{"formula": "Sr6Sb3O2", "sg": "I4/mmm", "case": "(101) surface, 9.7 Å film", "xc": "HSE06", "density of states within about 0.2 eV of the Fermi energy [states/eV per atom]": 0.655}
{"formula": "CoCu6Al", "sg": "R-3m", "case": "(11-20) surface, 8.0 Å film", "xc": "PBEsol", "density of states within about 0.2 eV of the Fermi energy [states/eV per atom]": 0.716, "spin polarization around the Fermi energy [%]": -47.03, "max. atomic spin moment ms [μB]": 1.629}
{"formula": "MgPdF₄", "case": "(010) film, film thickness ca. 13 Å, Miller indices {110} referred to the underlying tetragonal lattice", "xc": "r2SCAN", "density of states within about 0.2 eV of the Fermi energy [states/eV per atom]": 0.442}
{"formula": "NbW₂(10-10) slab", "sg": "P-3m1, #164", "case": "15.6 Å thick", "xc": "PBEsol", "density of states within about 0.2 eV of the Fermi energy [states/eV per atom]": 0.682}
{"formula": "Zr2IrZn", "sg": "P21/m", "case": "(010) surface, 8.6 Å film", "xc": "optB88-vdW", "density of states within about 0.2 eV of the Fermi energy [states/eV per atom]": 0.686}
{"formula": "MgIrZn", "sg": "I4mm", "case": "(110) surface, 8.9 Å film", "xc": "HSE06", "density of states within about 0.2 eV of the Fermi energy [states/eV per atom]": 0.410}
{"formula": "NbRh", "sg": "P4/mmm, #123", "xc": "r2SCAN", "density of states within about 0.2 eV of the Fermi energy [states/eV per atom]": 0.783, "⟨vF⟩ [10⁵ m/s]": 6.374}
{"formula": "MnPd₃Ga₂(110) slab", "sg": "P4/mmm, #123", "case": "4.4 Å thick", "xc": "r2SCAN", "density of states within about 0.2 eV of the Fermi energy [states/eV per atom]": 0.480, "max. atomic spin moment ms [μB]": 4.344}